* B-O bond breaking by aqueous HF etchant in a B(OH)2-OSi(OH)3 cluster model of BSG (borosilicate glass), associative pathway, 4 additional explicit waters, etchant concentration 1 mol/L: PBE0-D3(BJ)/SMD//B3LYP-D4 (remark: this method missed its lab check) ΔGPC relative to isolated reactants (T = 25 °C) 14.6 kJ mol⁻¹
* the aqueous cleavage of the B-O bond of B(OH)2-OSi(OH)3 (a cluster model of borosilicate glass) by water (helped by H3PO4), 3 further explicit waters, etchant at 1 mol/L, associative path: r²SCAN-D4/SMD//B3LYP-D4 (remark: this method missed its lab check) ΔGPC relative to isolated reactants (T = 25 °C) 12.5 kJ mol⁻¹
* hydrolysis of the Ge-Ge bond in GeF3-GeH3 (a cluster model of germanium) in aqueous solution, associative mechanism, in pure water, 3 extra water molecules treated explicitly: ωB97M-V/C-PCM//B3LYP-D4 (remark: this method missed its lab check) ΔGPC relative to isolated reactants (T = 25 °C) 18.7 kJ mol⁻¹
* Si-Si bond cleavage in SiH2(OH)-SiH3 (a cluster model of silicon) by NH2O⁻ in aqueous solution, associative pathway, 3 additional explicit waters, etchant concentration 1 mol/L: DLPNO-CCSD(T)/CBS//B3LYP-D4 plus ωB97M-V/SMD solvation (remark: this method missed its lab check) ΔGPC relative to isolated reactants (T = 25 °C) -106.8 kJ mol⁻¹
* the aqueous cleavage of the Si-O bond of SiF3-OAl(OH)2(H2O) (a cluster model of a silicate of Al) by water, 3 further explicit waters, in pure water, associative path: LC-ωPBE-D3(BJ)/SMD//B3LYP-D4 (remark: this method missed its lab check; includes the metal's uptake of water; the metal may hold too few waters; forms with a further bridge, which can be much lower, were left out) ΔGPC relative to isolated reactants (T = 25 °C) 3.9 kJ mol⁻¹
* reaction of aqueous OH⁻ with the SiF3–SbH2 cluster (Sb-doped Si model) breaking the Si–Sb bond, associative pathway, 3 additional explicit waters, etchant concentration 1 mol/L: ωB97M-V/SMD//B3LYP-D4 (remark: this method missed its lab check) ΔGPC relative to isolated reactants (T = 25 °C) -148.8 kJ mol⁻¹
* cleavage of the Ge-Ge linkage in the Ge cluster model Ge(OH)3-GeH3 by aqueous F⁻ together with NH4⁺, 3 additional explicit water molecules, 1 M preassociated etchant, associative pathway: ωB97M-V/SMD//B3LYP-D4 (remark: this method missed its lab check) ΔGPC relative to isolated reactants (T = 25 °C) 45.5 kJ mol⁻¹
* the aqueous cleavage of the Ge-Si bond of GeH(OH)2-SiH3 (a cluster model of SiGe) by OH⁻ with N(CH3)4⁺, 3 further explicit waters, etchant at 1 mol/L, its parts already together, associative path: ωB97M-V/SMD//B3LYP-D4 (remark: this method missed its lab check) ΔGPC relative to isolated reactants (T = 25 °C) -27.6 kJ mol⁻¹
* the aqueous cleavage of the Al-O bond of Al(OH)2(H2O)-OSi(OH)3 (a cluster model of a silicate of Al) by acetic acid, 3 further explicit waters, etchant at 1 mol/L, a path on which the metal first binds the new group: PBE0-D3(BJ)/SMD//B3LYP-D4 (remark: this method missed its lab check; includes the metal's uptake of water; the metal may hold too few waters; forms with a further bridge, which can be much lower, were left out) ΔGPC relative to isolated reactants (T = 25 °C) -10.2 kJ mol⁻¹
* H3O⁺-assisted aqueous hydrolysis of the Y-O bond in the Y silicate cluster Y(OH)2(H2O)-OSi(OH)3, microsolvated by 3 additional H2O, c(etchant) = 1 mol/L, bond hydrolysis: PBE0-D3(BJ)/SMD//B3LYP-D4 (remark: this method missed its lab check; includes the metal's uptake of water; the metal may hold too few waters; forms with a further bridge, which can be much lower, were left out) ΔGPC relative to isolated reactants (T = 25 °C) -70.7 kJ mol⁻¹
* the aqueous cleavage of the Si-N bond of Si(NHSiH3)(NH2)2-NH2 (a cluster model of silicon nitride) by HO2⁻ (keeping its O-O bond), 3 further explicit waters, etchant at 1 mol/L, associative path: LC-ωPBE-D3(BJ)/SMD//B3LYP-D4 (remark: this method missed its lab check) ΔGPC relative to isolated reactants (T = 25 °C) -18.1 kJ mol⁻¹
* Si-Ge bond breaking by OH⁻(aq) in SiGe modeled as a SiH2(GeH3)-GeH3 cluster, no additional explicit H2O molecules, 1 mol/L etchant, associative route: PBE0-D3(BJ)/SMD//B3LYP-D4 (remark: this method missed its lab check; with so few waters the separated reactants lie too high, so the etchant seems too reactive) ΔGPC relative to isolated reactants (T = 25 °C) -64.2 kJ mol⁻¹
* aqueous Si–Si hydrolysis of the silicon model cluster SiF3–SiH3, associative mechanism, in pure water, 3 extra water molecules treated explicitly: DLPNO-CCSD(T)/CBS//B3LYP-D4 plus ωB97M-V/SMD solvation (remark: this method missed its lab check) ΔGPC relative to isolated reactants (T = 25 °C) -88.6 kJ mol⁻¹
* reaction of the In2O3 model cluster In(OH)2(H2O)-OIn(OH)2(H2O) with HF2⁻ and NH4⁺ in water that breaks the In–O bond, with 3 extra waters treated explicitly, 1 mol L⁻¹ preassembled etchant, metal first coordinates the incoming group: ωB97M-V/SMD//B3LYP-D4 (remark: this method missed its lab check; includes the metal's uptake of water; the metal may hold too few waters; forms with a further bridge, which can be much lower, were left out) ΔGPC relative to isolated reactants (T = 25 °C) -57.8 kJ mol⁻¹
* aqueous cleavage of the Si-O bond of Si(C(CH3)3)(OH)2-OSiH3 (a cluster model of a low-k film or a silane's monolayer) by HF with H3O⁺, 3 additional explicit water molecules, 1 M preassociated etchant, associative pathway: ωB97M-V/C-PCM//B3LYP-D4 (remark: this method missed its lab check) ΔGPC relative to isolated reactants (T = 25 °C) 7.6 kJ mol⁻¹
* Ge–Ge bond breaking in Ge(OGeH3)2(GeH3)–GeH3 by OH⁻ in aqueous medium, a molecular model of germanium covered by its native oxide, associative pathway, 3 additional explicit waters, etchant concentration 1 mol/L: LC-ωPBE-D3(BJ)/SMD//B3LYP-D4 (remark: this method missed its lab check) ΔGPC relative to isolated reactants (T = 25 °C) 1.6 kJ mol⁻¹